YCoSb$_2$ (P4/nmm, no. 129), neutral interstitial H atom, 32-site supercell, all Δμ = 0 relative to the elemental phases; BEEF-vdW (remark: doubtful: it includes the strain energy of another functional's geometry); formation energy E$_f$: 0.67 eV
Au$_3$Ag$_7$In$_2$ (P3m1, no. 156), neutral In vacancy (next to 6 Ag and 6 In), 48-site supercell, all Δμ = 0 relative to the elemental phases; SG4 (remark: doubtful: it includes the strain energy of another functional's geometry); formation energy E$_f$: 0.32 eV
Cr2Ta2C3 (P-1), neutral He interstitial, 35-atom cell, from the pure elements; DFT-HSE06 (remark: doubtful: it includes the strain energy of another functional's geometry); formation energy E$_f$: 3.64 eV
ZrTi$_5$C$_6$ (C2/m, no. 12), neutral C vacancy (site 1 of 2), 36-site supercell, all Δμ = 0 relative to the elemental phases; DFT-PBEsol; formation energy E$_f$: 0.78 eV
lead squarate (PbC$_4$O$_4$) (I4$_1$/amd, no. 141), neutral interstitial O, 36-site supercell, all Δμ = 0 relative to the elemental phases; r²SCAN+rVV10; formation energy E$_f$: 2.40 eV
Zr$_5$S$_2$Se$_8$ (C2/m, no. 12), neutral Se vacancy (site 4 of 4), 30-site supercell, all Δμ = 0 relative to the elemental phases; rVV10; formation energy E$_f$: 3.07 eV
Hf$_2$BTe (R$\bar{3}$m, no. 166), neutral Te on the B site, 28-site supercell, all Δμ = 0 relative to the elemental phases; DFT-PBEsol; formation energy E$_f$: 1.05 eV
YZn$_2$Ga$_2$ (P4/nmm, no. 129), neutral Ga vacancy (4-fold site), 30-site supercell, all Δμ = 0 relative to the elemental phases; vdW-DF2 (remark: doubtful: it includes the strain energy of another functional's geometry); formation energy E$_f$: -0.20 eV